Relaxed structures from a DFT study of these cases:
- Si on Ga's site with added H near the interface of amorphous Al2O3 on β-Ga2O3(-201)
- Si on Ga's site near the interface of amorphous Al2O3 on β-Ga2O3(-201)

They can include metastable forms and reference structures, such as a clean host or a free molecule. Learned potentials proposed many of the starting structures, and made any amorphous part.

A periodic cell (Al48Ga59HO162Si, charge +2), relaxed in r2SCAN:
271
Lattice="10.5862 0 0 0.3246 10.5813 0 0 0 25.3893" pbc="T T T"
Al 0.454 9.933 0.021
Ga 5.966 8.674 0.122
Ga 3.673 6.654 0.208
Ga 9.873 2.256 0.343
Ga 7.822 0.138 0.417
Ga 1.683 4.232 0.435
O 3.367 4.855 0.839
O 5.438 6.941 0.801
O 0.975 2.676 1.102
O 0.39 5.514 1.083
O 7.592 9.077 1.054
O 4.758 9.941 1.115
O 9.585 0.465 1.184
O 3.873 1.903 1.247
O 6.2 4.013 1.17
O 8.382 6.133 1.172
O 6.645 1.422 1.279
O 2.612 7.679 1.299
O 10.481 8.486 1.318
O 1.843 10.424 1.321
O 8.817 3.376 1.432
Ga 6.451 5.879 2.021
Ga 4.334 3.755 2.087
Ga 2.072 1.595 2.229
Ga 1.033 7.174 2.233
Ga 8.685 8.018 2.182
Ga 3.211 9.269 2.158
Ga 5.069 0.78 2.41
Ga 7.265 2.89 2.479
Ga 9.38 4.939 2.474
Ga 10.837 10.106 2.623
O 4.937 5.3 3.15
O 2.765 3.196 3.186
O 7.12 7.35 3.178
O 3.313 0.372 3.31
O 5.501 2.514 3.343
O 9.892 6.709 3.267
O 7.666 4.632 3.372
O 1.486 8.826 3.412
O 0.626 1.066 3.505
O 2.056 6.037 3.462
O 4.27 8.193 3.457
O 9.261 9.434 3.476
O 6.437 10.256 3.543
O 8.31 1.769 3.626
O 10.509 3.938 3.603
Ga 3.776 6.491 3.949
Ga 5.982 8.528 4.014
Ga 7.791 0.094 4.146
Ga 10.003 2.26 4.137
Ga 1.655 4.35 4.064
Ga 9.752 6.885 5.12
Ga 3.192 0.5 5.153
Ga 5.378 2.633 5.187
Ga 7.562 4.768 5.207
Ga 1.376 8.953 5.233
O 4.874 0.96 5.764
O 7.059 3.094 5.786
O 9.255 5.227 5.774
O 0.833 7.295 5.785
O 3.042 9.431 5.821
O 3.654 6.603 5.898
O 5.85 8.701 5.922
O 7.682 0.256 6
O 2.069 1.698 5.987
O 9.871 2.397 6.002
O 4.231 3.827 5.96
O 1.497 4.489 5.951
O 6.414 5.957 5.982
O 8.615 8.046 5.978
O 10.803 10.16 6.008
Ga 4.863 5.365 6.939
Ga 1.904 6.219 6.929
Ga 0.496 1.144 6.971
Ga 8.107 2.029 7.001
Ga 2.688 3.231 6.96
Ga 10.293 4.146 6.986
Ga 7.052 7.491 6.962
Ga 4.1 8.332 6.953
Ga 9.227 9.598 6.97
Ga 6.25 10.469 6.972
O 9.319 0.785 8.001
O 6.563 1.42 8.027
O 0.925 2.91 8
O 8.741 3.57 8.039
O 3.12 5.004 7.996
O 5.252 7.123 8.018
O 7.457 9.224 7.993
O 4.715 9.861 8.037
O 0.379 5.665 8.057
O 2.507 7.73 8.06
O 1.531 0.102 8.263
O 3.718 2.204 8.262
O 5.88 4.319 8.255
O 8.059 6.441 8.263
O 10.256 8.557 8.26
Ga 1.373 9.006 8.735
Ga 3.248 0.509 8.77
Ga 5.429 2.62 8.795
Ga 7.576 4.757 8.812
Ga 9.762 6.861 8.755
Ga 9.182 0.928 9.839
Ga 0.772 3.055 9.838
Ga 3.157 4.993 9.826
H 1.804 6.855 9.77
Ga 7.349 9.375 9.836
Ga 5.138 7.271 9.868
O 0.299 1.362 10.405
O 9.047 9.815 10.401
O 2.471 3.453 10.454
O 4.726 5.586 10.475
O 6.823 7.72 10.456
O 5.855 0 10.594
O 8.025 2.123 10.621
O 10.215 4.256 10.633
O 2.014 6.44 10.629
O 3.104 0.586 10.658
O 5.286 2.771 10.673
O 7.489 4.915 10.695
O 9.753 7.006 10.655
O 1.381 8.952 10.672
O 3.898 8.365 10.771
Ga 1.348 0.328 11.627
Ga 10.081 8.747 11.624
Ga 4.68 10.009 11.633
Ga 6.49 1.528 11.652
Ga 3.55 2.411 11.702
Ga 8.657 3.642 11.652
Ga 5.729 4.519 11.748
Ga 10.747 5.747 11.74
Ga 7.847 6.646 11.724
Si 2.47 7.992 11.771
O 10.718 10.279 12.58
O 4.725 1.161 12.717
O 1.995 1.806 12.656
O 6.939 3.302 12.745
O 4.117 3.996 12.663
O 6.29 6.092 12.72
O 0.892 7.562 12.715
O 8.564 8.168 12.655
O 2.804 9.475 12.683
O 7.541 0.433 12.805
O 9.732 2.58 12.807
O 1.317 4.702 12.777
O 9.111 5.455 12.782
O 3.386 6.923 12.832
O 5.696 8.924 12.814
Ga 9.233 0.9 13.345
Ga 0.828 3.024 13.391
Ga 7.391 9.348 13.426
Ga 2.956 5.188 13.451
Ga 5.126 7.306 13.459
Al 4.667 1.214 14.54
Al 2.78 9.735 14.48
Al 6.894 3.39 14.562
Al 9.126 5.525 14.621
Al 0.599 7.661 14.616
O 4.443 10.149 14.901
O 6.301 1.76 14.969
O 1.288 0.282 15.107
O 8.559 3.893 15.05
O 0.198 5.99 15.056
O 9.088 0.987 15.166
O 0.751 2.966 15.207
O 5.666 4.548 15.195
O 2.889 5.096 15.242
O 2.185 8.236 15.188
O 7.259 9.493 15.248
O 3.522 2.33 15.334
O 7.992 6.707 15.298
O 5.295 7.385 15.289
O 9.992 8.767 15.364
Al 6.418 6.099 15.93
Al 1.849 1.741 16.008
Al 7.296 0.694 16.119
Al 4.068 3.914 16.091
Al 9.636 2.761 16.213
Al 5.545 9.065 16.17
Al 10.489 10.371 16.175
Al 1.355 5.164 16.447
Al 8.452 8.306 16.429
O 5.621 0.151 17.021
O 7.956 2.288 17.015
Al 2.332 8.32 17.027
O 0.107 1.407 17.099
O 10.47 4.2 17.174
O 3.944 9.072 17.249
O 8.715 10.212 17.222
O 1.468 6.788 17.326
O 6.723 8.078 17.321
O 2.654 4.183 17.395
O 6.931 5.252 17.379
O 1.033 9.499 17.429
O 2.599 1.056 17.534
O 5.089 3.518 17.646
O 9.294 7.191 17.687
Al 4.086 0.162 17.921
Al 6.966 3.402 18.085
Al 1.066 0.461 18.288
Al 8.206 5.932 18.364
Al 3.804 4.11 18.714
Al 0.303 7.4 18.698
Al 7.785 0.517 18.84
Al 10.21 4.094 18.917
O 8.457 4.238 18.97
O 6.619 1.899 19.144
Al 6.611 8.252 19.113
O 4.16 5.557 19.647
O 10.687 5.737 19.554
O 2.103 7.911 19.57
O 4.369 0.438 19.663
O 7.474 6.792 19.717
O 4.911 8.334 19.704
O 7.538 9.612 19.699
O 0.467 2.857 19.838
O 1.164 0.168 19.95
O 9.144 0.678 19.885
O 10.293 8.576 19.915
O 3.478 2.927 19.982
Al 3.595 7.17 20.111
Al 5.214 2.058 20.277
Al 1.936 3.055 20.816
Al 1.226 9.1 20.84
Al 4.407 9.706 20.795
Al 10.523 1.265 20.909
Al 9.051 9.586 20.875
O 5.807 3.71 20.955
Al 5.019 5.288 21.332
Al 0.316 5.805 21.308
Al 7.977 6.481 21.397
O 1.655 4.644 21.665
O 9.233 5.224 21.838
O 4.074 6.85 21.794
O 2.904 9.41 21.759
O 8.639 8.018 21.923
O 10.594 10.227 21.919
O 5.395 1.465 21.974
O 1.563 1.812 21.951
O 0.908 7.313 21.986
O 6.396 6.229 22.072
O 5.533 9.306 22.088
O 9.489 2.199 22.238
O 8.136 10.536 22.318
Al 6.152 0.057 22.751
Al 5.6 3.126 22.76
O 4.28 4.393 22.756
Al 5.474 7.628 22.826
Al 8.884 3.725 22.901
Al 9.252 0.637 23.215
Al 2.64 4.745 23.167
O 7.184 3.696 23.49
Al 3.095 9.396 23.553
Al 1.73 1.707 23.676
Al 0.974 7.36 23.724
Al 8.618 8.28 23.674
O 6.91 7.951 23.996
O 3.046 0.517 24.101
O 2.054 3.393 24.154
O 2.182 6.116 24.219
O 9.862 7.031 24.237
O 4.257 8.14 24.192
O 1.518 8.94 24.263
O 0.229 1.019 24.363
O 5.26 2.413 24.412
O 9.743 4.132 24.423
O 9.4 9.719 24.408
O 6.191 10.489 24.51
O 8.248 1.668 24.686
Al 4.477 0.967 25.141
Al 6.81 2.877 25.141
Al 9.576 5.653 25.298

A periodic cell (Al48Ga59HO162Si, charge +2), relaxed in r2SCAN:
271
Lattice="10.5862 0 0 0.3246 10.5813 0 0 0 25.3893" pbc="T T T"
Al 0.462 9.929 0.022
Ga 5.974 8.675 0.123
Ga 3.681 6.652 0.209
Ga 9.88 2.253 0.345
Ga 7.829 0.138 0.418
Ga 1.691 4.23 0.436
O 3.376 4.853 0.831
O 5.447 6.939 0.794
O 7.601 9.074 1.048
O 0.984 2.672 1.097
O 0.399 5.512 1.079
O 4.765 9.943 1.108
O 9.592 0.464 1.181
O 3.881 1.905 1.241
O 6.209 4.013 1.165
O 8.391 6.132 1.168
O 6.652 1.424 1.274
O 2.617 7.68 1.29
O 10.489 8.485 1.313
O 1.85 10.422 1.316
O 8.823 3.377 1.427
Ga 6.459 5.878 2.018
Ga 4.341 3.754 2.084
Ga 2.081 1.594 2.226
Ga 1.042 7.174 2.233
Ga 8.693 8.017 2.182
Ga 3.218 9.268 2.156
Ga 5.075 0.783 2.41
Ga 7.272 2.891 2.479
Ga 9.388 4.939 2.474
Ga 10.845 10.104 2.623
O 4.946 5.298 3.143
O 2.773 3.197 3.183
O 7.127 7.349 3.171
O 3.321 0.375 3.301
O 5.506 2.517 3.342
O 9.9 6.708 3.265
O 7.673 4.633 3.367
O 4.28 8.189 3.442
O 1.493 8.823 3.407
O 0.635 1.065 3.5
O 2.068 6.033 3.452
O 9.267 9.435 3.469
O 6.445 10.255 3.534
O 8.319 1.768 3.619
O 10.519 3.936 3.596
Ga 3.787 6.488 3.948
Ga 5.989 8.528 4.008
Ga 7.797 0.094 4.144
Ga 10.012 2.259 4.135
Ga 1.665 4.351 4.066
Ga 3.194 0.513 5.144
Ga 9.764 6.883 5.122
Ga 5.377 2.643 5.189
Ga 7.565 4.771 5.204
Ga 1.388 8.948 5.232
O 4.88 0.964 5.755
O 7.063 3.095 5.779
O 9.261 5.223 5.764
O 0.846 7.289 5.781
O 3.058 9.439 5.792
O 1.504 4.489 5.949
O 3.674 6.598 5.883
O 5.86 8.701 5.914
O 7.686 0.256 5.996
O 2.074 1.702 5.987
O 9.876 2.392 5.996
O 4.233 3.829 5.983
O 6.421 5.955 5.986
O 8.621 8.046 5.968
O 10.807 10.155 5.996
Ga 1.917 6.222 6.945
Ga 4.112 8.337 6.93
Ga 0.503 1.133 6.967
Ga 8.11 2.025 6.992
Ga 2.683 3.242 6.976
Ga 10.3 4.143 6.975
Ga 4.86 5.376 6.954
Ga 7.063 7.489 6.96
Ga 9.236 9.591 6.967
Ga 6.255 10.474 6.965
O 9.318 0.778 7.992
O 6.558 1.429 8.022
O 0.926 2.902 7.991
O 8.749 3.563 8.03
O 3.108 5.032 8.023
O 5.27 7.126 8.015
O 2.556 7.752 8
O 7.461 9.225 7.987
O 4.725 9.861 8.029
O 0.381 5.651 8.051
O 1.524 0.075 8.255
O 3.705 2.2 8.262
O 5.884 4.332 8.257
O 8.078 6.444 8.262
O 10.264 8.544 8.253
Ga 3.239 0.498 8.743
Ga 1.393 8.952 8.715
Ga 5.412 2.637 8.772
Ga 7.588 4.757 8.785
Ga 9.787 6.851 8.768
Ga 9.177 0.934 9.826
Ga 0.786 3.067 9.826
Ga 7.331 9.371 9.825
Ga 2.994 5.187 9.871
Ga 5.139 7.247 9.862
O 0.292 1.379 10.393
O 2.464 3.524 10.447
O 9.024 9.826 10.398
O 4.666 5.596 10.498
O 6.814 7.717 10.461
O 3.095 0.579 10.637
O 8.026 2.125 10.619
O 10.231 4.269 10.627
O 1.343 9.001 10.641
O 6.158 10.56 10.603
O 5.284 2.763 10.654
O 7.486 4.909 10.67
O 9.722 7.018 10.665
O 3.88 8.297 10.824
O 1.977 6.464 10.864
Ga 1.329 0.329 11.595
Ga 6.481 1.524 11.631
Ga 3.536 2.409 11.637
Ga 8.669 3.658 11.64
Si 2.355 7.979 11.645
Ga 10.042 8.765 11.624
Ga 4.648 9.991 11.642
Ga 5.731 4.502 11.684
Ga 0.255 5.765 11.692
Ga 7.895 6.635 11.686
O 1.994 1.796 12.637
O 10.7 10.296 12.571
O 4.706 1.154 12.699
O 6.935 3.304 12.727
O 4.147 3.954 12.658
O 6.323 6.059 12.691
O 0.856 7.624 12.746
O 8.551 8.171 12.671
O 2.782 9.455 12.651
O 7.522 0.444 12.807
O 9.715 2.58 12.804
O 1.296 4.675 12.843
O 9.14 5.456 12.758
O 5.692 8.918 12.827
O 3.372 6.945 13.149
Ga 9.213 0.907 13.339
Ga 0.808 2.988 13.388
Ga 7.387 9.364 13.423
Ga 2.962 5.04 13.474
Ga 5.263 7.278 13.486
H 2.979 7.327 14.009
Al 2.763 9.775 14.434
Al 4.654 1.227 14.516
Al 6.883 3.399 14.538
Al 9.124 5.523 14.59
Al 0.543 7.68 14.604
O 4.422 10.162 14.888
O 6.286 1.772 14.964
O 8.55 3.898 15.04
O 1.27 0.279 15.107
O 0.186 6.007 15.062
O 2.206 8.212 15.124
O 9.074 0.995 15.164
O 0.739 2.953 15.209
O 5.662 4.556 15.204
O 7.25 9.498 15.249
O 3.511 2.338 15.332
O 2.891 5.092 15.264
O 7.989 6.702 15.296
O 5.307 7.381 15.314
O 9.977 8.784 15.376
Al 1.839 1.739 16.012
Al 6.429 6.089 15.956
Al 7.283 0.709 16.118
Al 4.07 3.906 16.116
Al 9.624 2.767 16.205
Al 5.551 9.074 16.173
Al 10.466 10.386 16.184
Al 8.444 8.307 16.438
Al 1.347 5.163 16.451
O 5.614 0.157 17.017
O 7.951 2.296 17.012
Al 2.339 8.322 17.025
O 0.098 1.405 17.104
O 10.467 4.2 17.172
O 3.945 9.072 17.236
O 8.709 10.222 17.223
O 1.474 6.797 17.307
O 6.73 8.085 17.329
O 2.647 4.182 17.413
O 6.936 5.249 17.401
O 1.04 9.498 17.409
O 2.594 1.054 17.531
O 5.088 3.517 17.657
O 9.299 7.191 17.689
Al 4.083 0.166 17.92
Al 6.972 3.401 18.095
Al 1.062 0.459 18.289
Al 8.222 5.927 18.378
Al 3.803 4.11 18.727
Al 0.31 7.4 18.698
Al 7.79 0.515 18.847
Al 10.22 4.086 18.918
O 8.468 4.231 18.978
O 6.625 1.895 19.145
Al 6.618 8.25 19.122
O 10.696 5.734 19.548
O 4.166 5.56 19.648
O 2.108 7.908 19.557
O 4.371 0.438 19.659
O 7.485 6.793 19.722
O 4.914 8.336 19.699
O 7.545 9.611 19.703
O 0.478 2.851 19.835
O 1.173 0.159 19.947
O 9.156 0.676 19.88
O 10.3 8.575 19.911
O 3.484 2.923 19.989
Al 3.6 7.171 20.113
Al 5.218 2.058 20.278
Al 1.942 3.051 20.821
Al 1.231 9.096 20.843
Al 4.414 9.707 20.795
Al 10.532 1.26 20.912
Al 9.059 9.585 20.88
O 5.814 3.71 20.95
Al 5.027 5.289 21.333
Al 0.324 5.803 21.306
Al 7.985 6.481 21.404
O 1.661 4.642 21.664
O 9.242 5.223 21.834
O 4.083 6.851 21.793
O 2.912 9.405 21.755
O 8.649 8.019 21.926
O 10.601 10.223 21.916
O 5.401 1.463 21.971
O 1.568 1.806 21.952
O 0.917 7.314 21.979
O 6.402 6.228 22.073
O 5.544 9.305 22.081
O 9.497 2.197 22.234
O 8.145 10.54 22.312
Al 6.161 0.056 22.749
Al 5.608 3.124 22.76
O 4.286 4.391 22.752
Al 5.481 7.63 22.828
Al 8.892 3.722 22.901
Al 9.258 0.637 23.218
Al 2.647 4.743 23.168
O 7.191 3.693 23.486
Al 3.102 9.395 23.553
Al 1.737 1.705 23.678
Al 0.982 7.359 23.72
Al 8.626 8.277 23.679
O 6.917 7.95 23.994
O 3.055 0.516 24.097
O 2.061 3.392 24.151
O 2.191 6.117 24.212
O 9.871 7.027 24.233
O 4.265 8.141 24.188
O 1.524 8.94 24.257
O 0.236 1.017 24.361
O 5.269 2.41 24.408
O 9.752 4.132 24.418
O 9.408 9.718 24.405
O 6.2 10.488 24.506
O 8.257 1.666 24.682
Al 4.486 0.964 25.141
Al 6.817 2.875 25.142
Al 9.585 5.65 25.297

A periodic cell (Al48Ga59HO162Si, charge +2), relaxed in r2SCAN:
271
Lattice="10.5862 0 0 0.3246 10.5813 0 0 0 25.3893" pbc="T T T"
Al 0.459 9.937 0.022
Ga 5.972 8.68 0.123
Ga 3.678 6.659 0.209
Ga 9.878 2.261 0.343
Ga 7.827 0.143 0.418
Ga 1.689 4.237 0.434
O 3.372 4.86 0.84
O 5.444 6.946 0.801
O 0.982 2.681 1.101
O 0.396 5.518 1.085
O 7.597 9.082 1.054
O 4.763 9.948 1.113
O 9.591 0.47 1.184
O 3.879 1.912 1.244
O 6.208 4.019 1.169
O 8.391 6.139 1.175
O 6.65 1.429 1.279
O 2.616 7.683 1.299
O 10.485 8.49 1.319
O 1.848 10.428 1.321
O 8.826 3.382 1.433
Ga 6.458 5.884 2.021
Ga 4.34 3.761 2.089
Ga 2.079 1.601 2.227
Ga 1.039 7.179 2.236
Ga 8.692 8.023 2.185
Ga 3.216 9.275 2.155
Ga 5.074 0.79 2.409
Ga 7.273 2.897 2.478
Ga 9.392 4.944 2.476
Ga 10.842 10.111 2.624
O 2.772 3.202 3.191
O 4.944 5.306 3.15
O 7.126 7.356 3.175
O 3.319 0.383 3.302
O 5.505 2.524 3.346
O 9.903 6.714 3.276
O 7.675 4.637 3.368
O 1.488 8.829 3.413
O 0.635 1.069 3.506
O 2.063 6.043 3.466
O 4.276 8.199 3.452
O 9.264 9.443 3.474
O 6.442 10.265 3.54
O 8.317 1.775 3.625
O 10.519 3.943 3.605
Ga 3.784 6.498 3.95
Ga 5.988 8.536 4.005
Ga 7.794 0.102 4.146
Ga 10.011 2.264 4.137
Ga 1.665 4.356 4.073
Ga 3.192 0.525 5.142
Ga 9.777 6.885 5.132
Ga 5.379 2.648 5.192
Ga 7.574 4.771 5.202
Ga 1.384 8.962 5.234
O 4.876 0.972 5.764
O 7.063 3.1 5.785
O 9.265 5.229 5.774
O 0.854 7.305 5.81
O 3.052 9.452 5.795
O 3.669 6.619 5.898
O 5.86 8.709 5.914
O 7.68 0.261 6.001
O 2.075 1.708 5.996
O 9.876 2.396 5.999
O 4.232 3.838 5.98
O 1.506 4.5 5.958
O 6.422 5.958 5.965
O 8.626 8.051 5.97
O 10.801 10.16 6.006
Ga 4.87 5.374 6.943
Ga 7.073 7.485 6.944
Ga 4.118 8.351 6.912
Ga 0.497 1.143 6.969
Ga 8.107 2.03 6.999
Ga 2.681 3.254 6.978
Ga 10.305 4.149 6.982
Ga 1.923 6.237 6.97
Ga 9.226 9.6 6.971
Ga 6.253 10.483 6.974
O 9.312 0.781 8
O 6.551 1.439 8.029
O 0.928 2.906 7.996
O 8.758 3.559 8.034
O 3.113 5.055 8.029
O 5.298 7.118 7.989
O 7.452 9.229 7.994
O 4.711 9.867 8.033
O 0.382 5.663 8.059
O 2.579 7.802 8.061
O 1.511 0.082 8.262
O 3.708 2.22 8.263
O 5.897 4.335 8.255
O 8.072 6.433 8.263
O 10.238 8.54 8.262
Ga 3.229 0.525 8.73
Ga 1.341 8.973 8.742
Ga 5.413 2.649 8.798
Ga 7.604 4.74 8.807
Ga 9.776 6.844 8.792
H 3.506 8.489 9.736
Ga 9.184 0.938 9.837
Ga 0.788 3.051 9.835
Ga 5.327 7.099 9.821
Ga 7.345 9.391 9.835
Ga 2.977 5.199 9.882
O 0.305 1.36 10.395
O 2.464 3.524 10.44
O 9.043 9.825 10.406
O 4.68 5.551 10.477
O 6.891 7.714 10.47
O 5.85 0.001 10.606
O 3.103 0.552 10.627
O 8.028 2.133 10.616
O 10.209 4.248 10.61
O 3.928 8.28 10.591
O 5.278 2.765 10.678
O 7.478 4.912 10.689
O 9.722 7.012 10.684
O 1.388 8.966 10.679
O 1.911 6.455 10.816
Ga 1.347 0.295 11.595
Ga 6.498 1.542 11.644
Ga 10.044 8.755 11.647
Ga 3.529 2.46 11.674
Ga 8.664 3.652 11.658
Ga 5.714 4.512 11.746
Ga 0.234 5.725 11.671
Ga 4.673 10.085 11.687
Ga 7.894 6.626 11.75
Si 2.315 7.864 11.803
O 1.996 1.789 12.619
O 2.846 9.414 12.629
O 10.716 10.282 12.576
O 4.707 1.176 12.717
O 6.936 3.301 12.742
O 4.115 3.992 12.682
O 6.288 6.092 12.703
O 8.55 8.173 12.688
O 7.527 0.432 12.802
O 9.727 2.567 12.801
O 1.288 4.678 12.83
O 9.134 5.439 12.771
O 3.392 6.928 12.838
O 0.846 7.613 12.785
O 5.672 8.901 12.762
Ga 9.223 0.893 13.344
Ga 0.825 2.989 13.391
Ga 2.939 5.183 13.447
Ga 7.358 9.352 13.418
Ga 5.124 7.294 13.463
Al 2.783 9.713 14.443
Al 4.659 1.217 14.544
Al 6.895 3.389 14.559
Al 9.137 5.515 14.61
Al 0.586 7.663 14.656
O 4.444 10.14 14.875
O 6.296 1.76 14.964
O 8.562 3.887 15.045
O 1.3 0.266 15.086
O 0.196 5.989 15.079
O 9.079 0.977 15.165
O 0.744 2.937 15.206
O 5.668 4.547 15.195
O 2.89 5.099 15.243
O 2.186 8.232 15.191
O 7.243 9.493 15.24
O 3.516 2.329 15.338
O 7.997 6.696 15.294
O 5.304 7.384 15.288
O 9.979 8.767 15.386
Al 6.423 6.091 15.926
Al 1.848 1.72 15.999
Al 7.289 0.697 16.117
Al 4.064 3.916 16.091
Al 9.639 2.758 16.209
Al 5.544 9.066 16.168
Al 10.473 10.368 16.185
Al 8.445 8.299 16.432
Al 1.359 5.169 16.452
O 5.611 0.158 17.01
O 7.955 2.29 17.01
Al 2.336 8.326 17.025
O 0.102 1.393 17.096
O 10.478 4.191 17.174
O 3.949 9.074 17.246
O 8.704 10.215 17.224
O 1.47 6.795 17.327
O 6.725 8.084 17.322
O 2.659 4.194 17.401
O 6.931 5.254 17.382
O 1.032 9.497 17.431
O 2.595 1.052 17.532
O 5.091 3.517 17.645
O 9.293 7.191 17.691
Al 4.085 0.164 17.921
Al 6.968 3.402 18.082
Al 1.063 0.459 18.29
Al 8.208 5.93 18.368
Al 3.81 4.114 18.716
Al 0.305 7.403 18.698
Al 7.787 0.517 18.843
Al 10.215 4.093 18.916
O 8.461 4.237 18.968
O 6.622 1.899 19.143
Al 6.614 8.253 19.115
O 4.168 5.561 19.649
O 10.69 5.737 19.552
O 2.106 7.913 19.574
O 4.371 0.44 19.662
O 7.476 6.793 19.719
O 4.913 8.336 19.704
O 7.54 9.613 19.702
O 0.471 2.857 19.837
O 9.149 0.679 19.884
O 10.296 8.578 19.916
O 1.168 0.168 19.951
O 3.483 2.93 19.982
Al 3.599 7.172 20.113
Al 5.217 2.061 20.276
Al 1.941 3.057 20.815
Al 1.23 9.101 20.842
Al 4.41 9.709 20.796
Al 10.528 1.266 20.91
Al 9.055 9.588 20.877
O 5.813 3.712 20.954
Al 5.025 5.291 21.332
Al 0.321 5.807 21.307
Al 7.981 6.484 21.399
O 1.659 4.646 21.664
O 9.237 5.227 21.837
O 4.079 6.853 21.796
O 2.908 9.413 21.76
O 8.643 8.021 21.925
O 10.598 10.229 21.919
O 5.398 1.467 21.973
O 1.568 1.815 21.951
O 0.912 7.315 21.987
O 6.4 6.231 22.075
O 5.537 9.309 22.088
O 9.493 2.202 22.238
O 8.14 10.54 22.318
Al 6.156 0.06 22.75
Al 5.605 3.128 22.759
O 4.284 4.396 22.755
Al 5.478 7.632 22.828
Al 8.889 3.728 22.902
Al 9.256 0.64 23.216
Al 2.645 4.749 23.166
O 7.189 3.699 23.489
Al 3.099 9.4 23.554
Al 1.735 1.711 23.676
Al 0.978 7.363 23.724
Al 8.623 8.284 23.676
O 6.914 7.955 23.997
O 3.051 0.521 24.101
O 2.059 3.397 24.154
O 2.186 6.118 24.219
O 9.866 7.034 24.238
O 4.261 8.143 24.193
O 1.522 8.943 24.264
O 0.234 1.023 24.363
O 5.265 2.416 24.41
O 9.748 4.136 24.423
O 9.405 9.723 24.409
O 6.197 10.494 24.51
O 8.253 1.673 24.687
Al 4.482 0.971 25.141
Al 6.814 2.881 25.141
Al 9.581 5.657 25.3
